DFT results

hexagonal CaLa3 (space group P-6m2) | HSE12s | calculated VBM–CBM gap: 0.00 eV
MnFe2 (space group Cmcm), +1.2% biaxial strain in the (100) plane | HSE06 | calculated VBM–CBM gap: 0.00 eV
monoclinic Bi2TlO4F (space group C2/m), with the lattice vectors of Bi2InO4F | r2SCAN | calculated VBM–CBM gap: 2.08 eV
orthorhombic Zn3S2Te (space group Imm2) | HSE06 | calculated VBM–CBM gap: 2.18 eV
tetragonal ordered Fe2Sb0.75As0.25 (space group I4mm) | HSE06 | calculated VBM–CBM gap: 0.00 eV
cubic MgZrIrAl (space group F-43m) | HSE06 | calculated VBM–CBM gap: 1.46 eV
Na2LaBiS4 (space group P2/m), +1% uniaxial strain along [100] | DD-r2SCANH | calculated VBM–CBM gap: 3.04 eV
rhombohedral HgInPTe (space group R3m), ε_biax = +3% in the (10-10) plane, all other strains zero | HSE06 (remark: doubtful: the gap is so narrow that the bands may be crossed or inverted) | calculated VBM–CBM gap: 0.04 eV
BaZrCo2 (space group P4/mmm) | HSE12s | calculated VBM–CBM gap: 0.00 eV
triclinic PdAuCuIn (space group P-1) | HSE06 | calculated VBM–CBM gap: 0.00 eV
Y2AsN (space group P4/mmm) | HSE06 | calculated VBM–CBM gap: 0.00 eV
tetragonal LaNiZnGe2 (space group I-4m2) | PBEsol+DMFT | calculated VBM–CBM gap: 0.00 eV
cubic Cu4SnBi (space group F-43m) | HSE06 | calculated VBM–CBM gap: 0.00 eV
trigonal W2CrSe4Te2 (space group P3m1), [0001] axis strained uniaxially by -1.2% | LDA+U (remark: not the ground state; doubtful) | calculated VBM–CBM gap: 0.71 eV
cubic ZrNb3 (space group Fm-3m) | HSE06 | calculated VBM–CBM gap: 0.00 eV [experiment: Zr0.25Nb0.75 (alloy): band gap = 0 eV (metallic, no gap)]
orthorhombic Co3Al2B2 (space group Cmmm) | HSEsol | calculated VBM–CBM gap: 0.00 eV
monoclinic Ca5NbO6 (space group C2/m) | HISS (remark: doubtful: a missing or small moment may come from starting with too little spin, or none) | calculated VBM–CBM gap: 0.00 eV
tetragonal PdInAgCu (space group P4mm) | PBEsol | calculated VBM–CBM gap: 0.00 eV
CaS2 (space group Cmcm) | WC | calculated VBM–CBM gap: 0.18 eV
Pt3SSe2Te3 (space group P3m1), +3% uniaxial strain along [1-100], other dimensions held | MS1 | calculated VBM–CBM gap: 0.00 eV
orthorhombic YSc2AlN4 (space group Cmmm), (010) in-plane biaxial strain of +1.2% | rSCAN | calculated VBM–CBM gap: 0.62 eV
tetragonal HfTi2AlB (space group P4/mmm) | MS-B86bl | calculated VBM–CBM gap: 0.00 eV
trigonal ordered Ge0.75Sn0.25 (space group P-3m1) | TPSS | calculated VBM–CBM gap: 0.00 eV
cubic lithium zinc arsenide (space group F-43m), with the lattice vectors of LiZnP | LDA | calculated VBM–CBM gap: 0.74 eV [experiment: unstrained LiZnAs (F-43m): band gap = 1.5 eV (direct)]